Calculated properties

When LiMg2Si [Fm-3m] is calculated with HSE06, the calculated band gap is 0.00 eV.

We ran PBEsol on Al3FeO6 [R3, No. 146] and found that its largest atomic moment is 3.69 μB, its magnetisation is 0.00 T and its lead of parallel spins over the best other order is -7 meV per magnetic atom.

When BRhW [Pnma, No. 62] is calculated with PBE, the density is 13.95 g/cm³, the energy above competing phases is 79 meV/atom, the cohesive energy is 7.06 eV/atom and the states at Fermi level is 0.28 per eV per atom.

When BBeFO2 [Pna2_1, No. 33] is calculated with r²SCAN, the volume is 8.4 Å³ per atom.